Crystal, Space group, System, Functional, Result
Zr₂NbRh₂, "Immm, #71", -, PET-OMat-S (machine-learned potential), lowest optical phonon frequency at Γ (imaginary shown as negative) 74.33 cm-1
Ta₄Co₃, "P6/mmm, #191", -, MACE-MPA-0 (machine-learned potential), lowest optical phonon frequency at Γ (imaginary shown as negative) 77.20 cm-1
Fe4IrCoGe2, P-4m2, -, MACE-MPA-0 (machine-learned potential), lowest optical phonon frequency at Γ (imaginary shown as negative) 85.59 cm-1
PtPd₅, "C2/m, #12", -, EAM (force field), lowest optical phonon frequency at Γ (imaginary shown as negative) 86.43 cm-1
Na₂SiMoN₄, "I4̄, #82", -, PBEsol, lowest optical phonon frequency at Γ (imaginary shown as negative) 121.7 cm-1; mean electronic dielectric constant ε∞ 5.394; orientationally averaged refractive index in the long-wavelength limit 2.322; birefringence Δn (ne − no) 0.031
LiIrGe₂O₆, "R3, #146", -, HSE06, lowest optical phonon frequency at Γ (imaginary shown as negative) 189.1 cm-1
LaLi₃Al₂, "P6/mmm, #191", -, PBEsol, lowest optical phonon frequency at Γ (imaginary shown as negative) 80.53 cm-1
ordered Ta₀.₅Nb₀.₅As, "Imm2, #44", "+2.4% (001) biaxial strain, out-of-plane dimension fixed", vdW-DF2, lowest optical phonon frequency at Γ (imaginary shown as negative) 108.0 cm-1
ordered Ba₀.₅Ca₀.₅Mg₂P₂, "Cmmm, #65", -, PET-OMAD-S (machine-learned potential), lowest optical phonon frequency at Γ (imaginary shown as negative) 16.60 cm-1
BiNbO₄, "Cmc2₁, #36", -, PBEsol, lowest optical phonon frequency at Γ (imaginary shown as negative) -85.13 cm-1; mean electronic dielectric constant ε∞ 6.645; orientationally averaged refractive index in the long-wavelength limit 2.578
rorisite (CaFCl), -, biaxially strained by +1.2% in the (001) plane, HSE06, lowest optical phonon frequency at Γ (imaginary shown as negative) 123.5 cm-1
HfTi₄N, "C2/c, #15", -, PET-MAD-S 1.6 (machine-learned potential), lowest optical phonon frequency at Γ (imaginary shown as negative) 85.86 cm-1
Hg₃SeTe₂, "I4̄m2, #119", at 4 GPa, Stillinger-Weber (force field), lowest optical phonon frequency at Γ (imaginary shown as negative) 44.97 cm-1
CsClF₂, "R3̄m, #166", -, PBEsol, lowest optical phonon frequency at Γ (imaginary shown as negative) 48.27 cm-1
NbTaInC, "P3̄m1, #164", -, PBEsol, lowest optical phonon frequency at Γ (imaginary shown as negative) 61.80 cm-1
ordered PtSi₀.₂₅Ge₀.₇₅, "Pm, #6", -, MACE-MPA-0 (machine-learned potential), lowest optical phonon frequency at Γ (imaginary shown as negative) 27.32 cm-1